r2SCAN run on orthorhombic MgSr3GeN4 (#52) finished: mean longitudinal polar phonon = 50 meV
HSE06 + spin-orbit coupling run on orthorhombic NiPt2Ge (#69) finished: undoped Seebeck coefficient (a, 300 K) = 16 μV/K, undoped Seebeck coefficient (a, 600 K) = 19 μV/K, undoped Seebeck coefficient (a, 900 K) = 7 μV/K, undoped Seebeck coefficient (b, 300 K) = 14 μV/K, undoped Seebeck coefficient (b, 600 K) = 19 μV/K, undoped Seebeck coefficient (b, 900 K) = 10 μV/K
r2SCAN run on tetragonal Ac3O4I (#123), T = 600 K finished: frequency below which heat is carried in 100 nm grains (50%) = 69 cm-1, frequency below which heat is carried in 100 nm grains (90%) = 335 cm-1
r2SCAN run on YBi2O4Cl (P4/mmm) finished: highest polar longitudinal frequency = 554 cm-1
r2SCAN and r2SCAN+rVV10 run on orthorhombic ordered BaSe0.2S0.8 (#71) finished: highest polar longitudinal frequency = 251 cm-1
HSE06 + spin-orbit coupling run on monoclinic BiZnBa2As (#11), hole transport finished: highest power factor over relaxation time (300 K) = 2.8 ×10¹⁰ W/(m K² s), highest power factor over relaxation time (600 K) = 8.6 ×10¹⁰ W/(m K² s), highest power factor over relaxation time (900 K) = 14 ×10¹⁰ W/(m K² s)
HSE06 + spin-orbit coupling run on rhombohedral ScSb3Te6 (#166), conduction-band electrons finished: highest power factor over relaxation time (300 K) = 9.8 ×10¹⁰ W/(m K² s), highest power factor over relaxation time (600 K) = 24 ×10¹⁰ W/(m K² s), highest power factor over relaxation time (900 K) = 37 ×10¹⁰ W/(m K² s)
r2SCAN+U and HSE06 run on triclinic FeMg2TeO6 (#1) (remark: signs depend on the cell's orientation) finished: piezoelectric strain coefficient (d11) = -1.5 pC/N, piezoelectric strain coefficient (d12) = 1.7 pC/N, piezoelectric strain coefficient (d13) = 0.0 pC/N, piezoelectric strain coefficient (d14) = 3.5 pC/N, piezoelectric strain coefficient (d15) = -2.6 pC/N, piezoelectric strain coefficient (d16) = 2.8 pC/N
r2SCAN run on cubic PdMg6O8 (#225), T = 300 K finished: cubic forces at classical thermal displacements percent of harmonic = 14, four phonon percent of heat carrying phonons scattering = 4, tunnelling percent of conductivity = 4
r2SCAN+U+rVV10 and HSE06 run on monoclinic CrMn5O12 (#12) finished: static dielectric constant = 14.8
r2SCAN and r2SCAN+rVV10 run on trigonal GeSb4Te6S (#164) finished: highest polar longitudinal frequency = 227 cm-1
r2SCAN+rVV10 run on monoclinic V2CrS6 (#13), T = 300 K finished: lattice thermal conductivity = 5.5 W/(m K), isotopically pure lattice thermal conductivity = 5.5 W/(m K), lattice thermal conductivity in 100 nm grains = 3.4 W/(m K), lattice thermal diffusivity = 2.8 mm²/s, isochoric heat capacity = 1.99 MJ/(m³ K), heat capacity weighted anharmonic linewidth percent of frequency = 2.9